DFT results

formula; system; theory; remark; top-minus-bottom electron barrier asymmetry at D = 0, expressed as a voltage [V]
MFM capacitor at V = 0 (film: Pca21 Hf0.5Zr0.5O2 (001), both electrodes: W (110)); bcc W strained to fit an ordered-alloy film of 8 cation layers, sharp interfaces, single domain, P defined relative to cubic fluorite, additional N incorporated at the top-electrode interface (1/2 per outermost cation); LDA on r²SCAN+rVV10 geometries; "not checked against measurements; such voltages were far off in lab checks, mostly with the wrong sign"; 0.05